Simulation summary

crystal	space group	case	method	result
Ba5Cl2F8	R3m	-	r2SCAN	density 4.81 g/cm³; energy above competing phases 72 meV/atom; cohesive energy 5.20 eV/atom
AgTe3	Im-3m	-	r2SCAN+rVV10	net magnetic moment 0.0 μB/atom
K6SbCl3	Pmn2_1	S incorporated on the Cl sublattice	r2SCAN+rVV10, against HSE06's band edges	defect's donor level, below the conduction-band bottom 1.17 eV; dopant's acceptor level above the valence-band top 0.68 eV; defect's deepest level, from the nearer band edge 0.49 eV
RhTeI	P-3m1	-	vdW-DF-cx	density 7.59 g/cm³; energy above competing phases 2 meV/atom; states at Fermi level 0.27 per eV per atom